First-principles data

When Zn2TeS [#8] is calculated with r²SCAN, the formation enthalpy is -0.70 eV/atom.
When a sheet of MoTe2 (two layers, turned 180°, Te over Mo) is calculated with HSE, the calculated direct gap E_g,dir is 1.563 eV.